DFT results

r²SCAN predicts that TiPdPtCu [I-4m2] has a ρλ along the worst axis of 20.5 ×10⁻¹⁶ Ω m².

r²SCAN predicts that Cu4Ga4La3 [Immm] has a ρλ along the worst axis of 26.2 ×10⁻¹⁶ Ω m².

r²SCAN predicts that HgMg3Pt2 [P4/mmm] has a ρλ along the worst axis of 12.6 ×10⁻¹⁶ Ω m².

r²SCAN gives MgZrSn [Pnma] a ρλ along the worst axis of 45.7 ×10⁻¹⁶ Ω m².

r²SCAN predicts that GaSn2Sr2 [C2/m] has a ρλ along the worst axis of 110 ×10⁻¹⁶ Ω m².

r²SCAN predicts that In4Rh5Y [P4/mmm] has a ρλ along the worst axis of 32.1 ×10⁻¹⁶ Ω m².

r²SCAN predicts that CaCuSb2 [P4/nmm] has a ρλ along the worst axis of 44.8 ×10⁻¹⁶ Ω m².

r²SCAN predicts that Ca5Pd6Sn [Immm] has a ρλ along the worst axis of 27.4 ×10⁻¹⁶ Ω m².